Calculated properties

Si(110) covered with hydrogen except at the reacting site, band of the rock of GeH3 bonded to Si (mixed with the motion of the slab's own bonds; 2 modes per cell) at the reacting site before the step GeH3* → GeH* + H2(g) (at two bonded surface atoms (Si-GeH3 and Si-H)), lateral cell size 1.3 nm² by GGA-PBEsol (remark: not checked against measurements; rough, from few k-points) -> infrared intensity (per cell, summed over both in-plane directions) 2.4 km/mol
amorphous SiO2 with 4.1 OH/nm², band of the bend of OH bonded to Si (one mode per cell) at the reacting site after the step O-H* + O-Hf(NEtMe)3* → (O)2Hf(NEtMe)2* + HNEtMe (earlier: Hf(NEtMe)4 binds at O-H and loses NEtMe as HNEtMe), lateral cell size 1.5 nm² by rev-vdW-DF2 (remark: not checked against measurements; one small patch, and a learned potential made the glass; the product may have lower forms) -> infrared intensity (per cell, field normal to the surface) 2.5 km/mol